Simulation summary

compound, symmetry, case, theory, remark, surface formation energy [J/m2], expt.
Ta2O5, Cmmm, "(010) surface, 19.5 Å film", DFT (LDA), doubtful: it includes the strain energy of another functional's geometry, 0.94, -
HfTiSi4, #12, "(0 0 1) face, 19.2 Å thin film", PET-MAD-S 1.6 (machine-learned potential), -, 1.67, -
α-quartz SiO2, P3221, "(0001) surface, 10.9 Å film", DFT-PBEsol, -, 2.40, "SiO2 (quartz, P3121): mean surface energy 0.78 J/m² (powder)"
Hg2PBr, #160, "(11-20) face, 8.7 Å thin film", PW91, doubtful: it includes the strain energy of another functional's geometry, 0.03, -
WMo3, #166, "(0001) face, 3.6 Å thin film", DFT-PBEsol, -, 3.46, -
MnRh, Pm-3m, "(110) surface, 8.5 Å film", PW91, doubtful: it includes the strain energy of another functional's geometry, 2.10, -
gallium monoarsenide, -, "(1 1 0) face, 4.0 Å thin film", WC, -, 0.57, "surface energy 0.87 J/m² ((110) face, fracture energy, fracture experiments)"
L11 PtCu, R-3m, "(10-10) surface, 5.5 Å film", DFT-r2SCAN, doubtful: it includes the strain energy of another functional's geometry, 2.00, -
Ga4AlSb5, #44, "(1 0 0) face, 6.6 Å thin film", DFT-PBE, -, 0.50, -
Hf2CN, #164, "(10-10) face, 8.2 Å thin film", DFT-r2SCAN, doubtful: it includes the strain energy of another functional's geometry, 2.73, -
MoOSe, P213, "(001) surface, 5.6 Å film", DFT-PBEsol, "doubtful: the cells may differ in a second way, such as a distortion that only some of them made, so their differences needn't come from the stated change", -0.17, -
metallic silver, -, "(1 1 1) face, 21.5 Å thin film", DFT-r2SCAN, doubtful: it includes the strain energy of another functional's geometry, 0.89, Ag (Fm-3m): mean surface energy 1.14 J/m²
PdSi, P4/nmm, "(001) surface, 10.1 Å film", MACE-MPA-0 (machine-learned potential), -, 1.22, -
Ni3Sn4, #12, "(0 0 1) face, 10.0 Å thin film", PET-OMat-S (machine-learned potential), -, 0.84, -
TaWN2, #44, "(1 0 0) face, 4.3 Å thin film", DFT-r2SCAN, -, 2.84, -
AlB2-type yttrium diboride, #191, "(11-20) face, 11.5 Å thin film", DFT-r2SCAN, doubtful: it includes the strain energy of another functional's geometry, 2.10, -